Calculated properties

compound	space group	case	functional	remark	result
TiS2 (titanium(IV) sulfide)	P-3m1	-	PBE+D3(BJ)	-	density of states within about 0.2 eV of the Fermi level 0.180 states/eV per atom; mean Fermi velocity 3.354 10⁵ m/s
InGaNAs	P3m1	-	PBEsol	-	density of states within about 0.2 eV of the Fermi level 0.109 states/eV per atom
L10 NiCu	P4/mmm	(110) surface, 8.7 Å film	PBE	doubtful	density of states within about 0.2 eV of the Fermi level 1.443 states/eV per atom
SnBa(001)	Cmcm	t_film = 14.2 Å	PBE	doubtful	density of states within about 0.2 eV of the Fermi level 0.505 states/eV per atom
NbTiCN(110)	P4/mmm	t_film = 6.5 Å	PBEsol	-	density of states within about 0.2 eV of the Fermi level 0.397 states/eV per atom
AlCuLi2As2(11-20)	R3m	t_film = 6.2 Å	PBE	doubtful	density of states within about 0.2 eV of the Fermi level 0.104 states/eV per atom
In2AsBi	P4mm	2D sheet, 3L	rev-vdW-DF2	-	density of states within about 0.2 eV of the Fermi level 0.312 states/eV per atom
TiMo	Cmmm	(010) surface, 11.7 Å film	PBE	-	density of states within about 0.2 eV of the Fermi level 1.226 states/eV per atom